WC predicts that the ε-indium(III) sulfide (0001) surface (slab thickness = 11.6 Å) has an ionization energy of 6.72 eV.